{"compound": "YCu3P2", "space_group": "C2/m", "method": "PET-OMat-S (machine-learned potential)", "bulk elastic modulus [GPa]": 80}
{"compound": "Sc4GaC2Sb", "space_group": "P-6m2", "method": "DFT (PBEsol)", "bulk elastic modulus [GPa]": 100}